{"formula": "Hf6PtAl2(0001) surface", "sg": "P-62m", "xc": "the study of adsorption in HSE06+D4 (starting from r²SCAN's structures)", "remark": "on one of two sides that nearly tie", "adsorption energy of CO by HSE06+D4 [eV]": -3.198}
{"formula": "Li3GdBr6(100) surface", "sg": "C2", "xc": "the study of adsorption in HSE06+D4 (starting from r²SCAN+rVV10's structures)", "adsorption energy of CO by HSE06+D4 [eV]": -0.337}
{"formula": "delta-MoN", "sg": "P63mc", "case": "(10-10) surface", "xc": "the study of adsorption in HSE06+D4 (starting from r²SCAN's structures)", "remark": "on one of two sides that nearly tie", "adsorption energy of CO by HSE06+D4 [eV]": -1.57}
{"formula": "Mg3Si2Se6(0001) surface", "sg": "P-31c", "case": "slab: large", "xc": "the study of adsorption in HSE06+D4 (starting from r²SCAN+rVV10's structures)", "adsorption energy of CO by HSE06+D4 [eV]": -0.63}
{"formula": "Ca2TiPt7P3(001) surface", "sg": "I-4m2", "xc": "the study of adsorption in HSE06+D4 (starting from r²SCAN's structures)", "adsorption energy of CO by HSE06+D4 [eV]": -1.22}
{"formula": "GeSb4Se7(0001) surface", "sg": "P-3m1", "xc": "the study of adsorption in HSE06+D4 (starting from r²SCAN+D4's structures)", "adsorption energy of CO by HSE06+D4 [eV]": -0.20}
{"formula": "CsC2AsH6Se2(110) surface", "sg": "C2/c", "xc": "the study of adsorption in HSE06+D4 (starting from r²SCAN's structures)", "adsorption energy of CO by HSE06+D4 [eV]": -0.22}
{"formula": "AgCd2InSe4(101) surface", "sg": "I-42m", "xc": "the study of adsorption in HSE06+D4 (starting from r²SCAN+rVV10's structures)", "adsorption energy of CO by HSE06+D4 [eV]": -0.34}
{"formula": "SrZn(SO3)2(011) surface", "sg": "P2_1/c", "case": "slab: large", "xc": "the study of adsorption in HSE06+D4 (starting from r²SCAN's structures)", "adsorption energy of CO by HSE06+D4 [eV]": -0.43}
{"formula": "germanium diselenide(110) surface", "sg": "Fdd2", "xc": "the study of adsorption in HSE06+D4 (starting from r²SCAN's structures)", "adsorption energy of CO by HSE06+D4 [eV]": -0.17}
{"formula": "La3ZnAlS7", "sg": "P63", "case": "(10-10) surface", "xc": "the study of adsorption in HSE06+D4 (starting from r²SCAN's structures)", "adsorption energy of CO by HSE06+D4 [eV]": -0.48}
{"formula": "pyrite-type MgSe2(100) surface", "xc": "the study of adsorption in HSE06+D4 (starting from r²SCAN's structures)", "adsorption energy of CO by HSE06+D4 [eV]": -0.52}
{"formula": "HfMoN", "sg": "P4/nmm", "case": "(001) surface", "xc": "the study of adsorption in HSE06+D4 (starting from r²SCAN's structures)", "adsorption energy of CO by HSE06+D4 [eV]": -0.83}
{"formula": "MoGeAs(20-1) surface", "sg": "C2/m", "xc": "the study of adsorption in HSE06+D4 (starting from r²SCAN's structures)", "adsorption energy of CO by HSE06+D4 [eV]": -1.39}
{"formula": "wurtzite cadmium telluride(11-20) surface", "xc": "the study of adsorption in HSE06+D4 (starting from r²SCAN+rVV10's structures)", "adsorption energy of CO by HSE06+D4 [eV]": -0.27}
{"formula": "Ag2HgSnTe3S(010) surface", "sg": "Cm", "xc": "the study of adsorption in HSE06+D4 (starting from r²SCAN's structures)", "adsorption energy of CO by HSE06+D4 [eV]": -0.32}